First-principles data

crystal  symmetry  system  method  remark  result
a free-standing (110) film of 5 cation layers cut from polar orthorhombic (Pca21) HfO2  -  polar axis c, bare  r²SCAN+rVV10  not checked against measurements  mean bond length of O bound to 2 cations (at the face with the higher vacuum level) 2.00 Å; mean Bader charge of O bound to 2 cations (at the face with the higher vacuum level) -1.27 e; mean bond length of O bound to 3 cations (at the face with the higher vacuum level) 2.16 Å; mean Bader charge of O bound to 3 cations (at the face with the higher vacuum level) -1.32 e
RuAl (ruthenium monoaluminide)  #221  (5 4 1̄) face, vicinal to (110), no surface reconstruction  r²SCAN+rVV10 on rescaled PBEsol geometries  not checked against measurements; run without spin, though a magnetic state lies lower  surface energy 2.90 J/m²
4H-carborundum  -  tantalum interstitial defect (Taᵢ), 4H polytype, charge 0, spin 1/2, about C3v symmetry, nucleus: Si with 4 C at 1.87 to 1.89 Å, 3.68 Å from the atom with the most spin, mean of 3 alike  DFT-HSE06  the isotropic part lacks core polarization  principal ²⁹Si hyperfine value (smallest in size) -7.77 MHz; principal ²⁹Si hyperfine value (middle in size) -8.04 MHz; principal ²⁹Si hyperfine value (largest in size) -10.6 MHz
excess Re atom in non-crystalline Ru₅₀Ta₅₀  -  initially placed in the largest voids and relaxed, averaged over sites  PBEsol on r²SCAN geometries  not checked against measurements; a learned potential made the glass  solution energy (against bulk Re) 0.38 eV; solution energy at the easiest hop's saddle (against bulk Re) 1.86 eV
product complex for the gas-phase ligand-exchange reaction HfI₄ + Si₂H₆ → HfHI₃ + SiH₃SiH₂I  -  2S+1 = 1  ωB97X-D3(BJ)  -  entropy at 298 K and 1 bar relative to the separated reactants -159.6 J/(mol K); Hf-Si distance (shorter additional bond between the two reactants) 2.90 Å; Hf-Si Mayer bond order (shorter additional bond between the two reactants) 0.31; Hf-Si distance (longer additional bond between the two reactants) 2.98 Å; Hf-Si Mayer bond order (longer additional bond between the two reactants) 0.24; Hf-H distance (shorter additional bond between the two reactants) 2.18 Å
gas-phase dissociative electron attachment e⁻ + Zr(NH2)2(NMe2)2 → Zr(NH2)(NMe2)2⁻ + NH2  -  -  r²SCAN-D4//ωB97X-D3(BJ)  not checked against measurements  thermochemical threshold energy at 0 K 4.01 eV
reaction Mo(PhEt)* → Mo* + PhEt* on Mo(110) precovered with 8.0 O per nm²  -  1.12 nm² cell, PhEt: ethylbenzene  RPBE//rev-vdW-DF2  this method puts whole depositions too far uphill; the layer rearranges into a higher form than its reference, and a lower one may exist  reaction energy (each species adsorbed separately) 1.16 eV
gaseous HfCpF3⁻  -  doublet, anion of: (cyclopentadienyl)trifluorohafnium  ωB97X-D3(BJ)  the ion is at best metastable  shortest Hf-C distance (center to ligand) 2.498 Å; longest Hf-C distance (center to ligand) 2.622 Å; shortest Hf-F distance (center to ligand) 1.987 Å; longest Hf-F distance (center to ligand) 2.000 Å; smallest Cp-Hf-F angle 102 degrees; largest Cp-Hf-F angle 156 degrees
surface reaction SiHI₂* → SiI₂* + H* on the Ni-terminated δ-Ni₂Si(100) surface (axes b < a < c)  -  -  harmonic transition-state theory on RPBE//rev-vdW-DF2  -  log10 of the forward rate constant in s⁻¹ (200 °C) 10.6; log10 of the forward rate constant in s⁻¹ (300 °C) 11.1; log10 of the forward rate constant in s⁻¹ (400 °C) 11.4
O₂Si≡Si• centre near the SiO₂/Si(110) interface  -  1.4 Å into the amorphous SiO2 from interface 1, total charge 0, reaction: Si• + NH3 → Si-NH2 + H  DFT-HSE06  one path at one site in one model; the released atom ends up bonded, not free; an end point may not be fully relaxed; the path dips below its end; not checked against measurements  reaction energy (final less initial state) -0.47 eV
one H2O molecule on free-standing pristine monolayer 1H-MoS2  -  -  r²SCAN+rVV10  r2SCAN+rVV10 missed its lab check on the few such cases measured  adsorption energy (in its physisorption well, negative if bound) -0.147 eV
the gas-phase ligand exchange MoO2Br2 + SiCl4 → MoO2BrCl + SiBrCl3  -  -  ωB97M-V//ωB97X-D3(BJ)  not checked against measurements  reaction enthalpy at 298 K 11.4 kJ/mol; Gibbs energy of reaction at 100 °C and 1 bar 4.5 kJ/mol; Gibbs energy of reaction at 200 °C and 1 bar 2.6 kJ/mol; Gibbs energy of reaction at 300 °C and 1 bar 0.7 kJ/mol; Gibbs energy of reaction at 400 °C and 1 bar -1.2 kJ/mol
Cu  Fm-3m  I trapped at a vacancy, vacancies in equilibrium, under 1 bar of I2, if no compound forms  r²SCAN+rVV10 on rescaled r²SCAN geometries  not checked against measurements  log10 of the solubility in I atoms per host atom (100 °C) -43.2; log10 of the solubility in I atoms per host atom (400 °C) -26.0; log10 of the solubility in I atoms per host atom (800 °C) -18.0
second transition state in the aqueous cleavage of the Sn-O bond of Sn(OH)3-OZn(OH)(H2O)2 (a cluster model of an oxide of In, Ga, Zn or Sn, such as IGZO or ITO) by H2O2 (keeping its O-O bond)  -  3 further explicit waters, etchant at 1 mol/L, a path on which the metal first binds the new group; at this point: 2 H transfers  B3LYP-D4/C-PCM  -  Sn-O distance (bond to the leaving group) 2.313 Å; magnitude of the imaginary frequency 583 cm-1
hexagonal SiC (4H, P6₃mc) containing 7.6×10²⁰ Bi atoms/cm³ in place of 1.56% of the Si atoms  -  periodically repeated neutral dopants, k site coordinated by 4 C, r2SCAN lattice constants of the pristine host, site symmetry 3m, no SOC  TASK on r²SCAN geometries  not checked against measurements; another form is close in energy, and other methods may prefer it  band velocity relative to the undoped band's (corrected for the array's band folding, conduction band, at the level that one electron per dopant would reach) 0.96; spectral weight kept by the unfolded band (conduction band, at the level that one electron per dopant would reach) 90 %; share of the band on Bi (conduction band, at the level that one electron per dopant would reach) 3.3 %; share of the band on the replaced atom before doping (conduction band, at the level that one electron per dopant would reach) 0.9 %
tetragonal strontium titanium trioxide  #140  titanium-site vacancy (V_{Ti}), charge -3, spin 1/2, about C1 symmetry, nucleus: O with 2 Ti at 1.97 to 2.07 Å and 3 Sr at 2.70 to 2.80 Å, 2.33 Å from the atom with the most spin  DFT-HSE06  this charge is never the stable one; some of the distortion may be the host's own  principal ¹⁷O hyperfine value (smallest in size) -4.69 MHz; principal ¹⁷O hyperfine value (middle in size) -5.60 MHz; principal ¹⁷O hyperfine value (largest in size) -138 MHz; core-polarization part of the isotropic ¹⁷O hyperfine coupling 38.5 MHz
clean Ge(001)-(2×1) surface  -  reaction Ga (second layer) + Ge (top layer) → Ga (top layer) + Ge (second layer) (direct exchange between the top two layers; the two bonded atoms swap places directly, with no adatom or vacancy to help), A = 2.56 nm² per surface cell  transition-state theory on RPBE//r²SCAN+rVV10  not checked against measurements  log10 of the rate constant of crossing the barrier in s⁻¹ (300 °C) 7.3; log10 of the rate constant of crossing the barrier in s⁻¹ (400 °C) 8.2; log10 of the rate constant of crossing the barrier in s⁻¹ (500 °C) 8.9
Al₀.₇₅Sc₀.₂₅N in the zinc blende structure with zinc occupying 4.17% of the cation sites and oxygen 4.17% of the anion sites  -  σ = 0, single SQS configuration, Al₃₄Sc₁₂Zn₂N₄₆O₂  r²SCAN+rVV10  not checked against measurements  lattice constant a 4.496 Å
gaseous POCl2  -  name: dichlorooxophosphorus  binary-encounter-Bethe (BEB) theory on Hartree-Fock orbitals with an ωB97M-V threshold  not checked against measurements  electron-impact ionization rate coefficient (Maxwellian electrons, kT = 2 eV) 1.1e-16 m³/s; electron-impact ionization rate coefficient (Maxwellian electrons, kT = 3 eV) 1.2e-15 m³/s; electron-impact ionization rate coefficient (Maxwellian electrons, kT = 5 eV) 9.4e-15 m³/s; electron-impact ionization rate coefficient (Maxwellian electrons, kT = 10 eV) 5.7e-14 m³/s
Al₃Sc (scandium trialuminide)  #221  boron interstitial defect (Bᵢ), P_B₂H₆ = P_H₂ = 1 bar, solid solution only, compounds not considered  r²SCAN+rVV10 on rescaled r²SCAN geometries  not checked against measurements  log10 of the solubility in B atoms per host atom (100 °C) -14.3; log10 of the solubility in B atoms per host atom (400 °C) -5.7
unsupported (112̄0) slab of corundum-type α-Ga₂O₃ (space group R3̄c) containing 6 cation layers  -  H₂O adsorbed on both surfaces at 2 per 39 Å² each, indexed to lattice parameters 5.0, 5.0 and 13.4 Å  r²SCAN on r²SCAN+rVV10 geometries  not checked against measurements; sensitive to the arrangement of H  magnitude of the difference between its faces' vacuum levels 0.00 eV
HI* + Cl* -> HCl* + I* step on the Ru(0001) slab  -  -  harmonic transition-state theory on rev-vdW-DF2  this method missed its lab check on barriers  log10 of the backward rate constant in s⁻¹ (300 °C, per site at unit coverages) 8.5
AlN(101̄0) with one NH₂ on each surface Al atom and one H on each surface N atom  -  surface N atom (bonded to H and Al, and to Al of the adsorbate; accepting an H bond from N; 0.2 Å below the adsorbate-free surface's top heavy atom) beside the adsorbed product of the step N-H* + N-AlEt2* → (N)2AlEt* + C2H6 (earlier: AlEt3 monomer binds at N-H and loses Et as C2H6), adsorbate coverage of 1.08 per nm²  r²SCAN ΔSCF on r²SCAN+rVV10 geometries  its lab check passed, but had no case like this; the product may have lower forms  core-level N 1s binding energy (from the vacuum level of the adsorbate-free surface, calibrated to one measured line) 400.73 eV; core-level N 1s binding-energy shift (relative to the substrate's own line) -0.13 eV; initial-state part of the N 1s shift (relative to the substrate's own line) -0.52 eV; final-state (screening) part of the N 1s shift (relative to the substrate's own line) 0.39 eV
amorphous In-Ga-Zn oxide (In:Ga:Zn = 10:1:1)  -  O atom (bonded to 4 In; 2.85 Å from the defect) at an O vacancy holding one H (charge -1; as H on metal; the missing O was bonded to 4 In; nearest metals In at 2.2 Å, In at 2.2 Å, In at 2.2 Å, In at 2.3 Å and In at 3.6 Å)  DFT-r2SCAN  such values missed their lab check; a learned potential made the glass; it may ionize in a larger cell; metals trap two of the electrons, and in HSE06 such forms are almost never as stable as charge +1  quadrupole coupling C_Q of ¹⁷O 2.37 MHz; field-gradient asymmetry η 0.62